InHOSe (P21/m) | DFT (r2SCAN) | average nearest-neighbor distance at the 3-coordinate In site: 2.310 Å
Y2Co2CIn2 (C2/m) | DFT-PBEsol | average nearest-neighbor distance at the 3-coordinate In site: 2.561 Å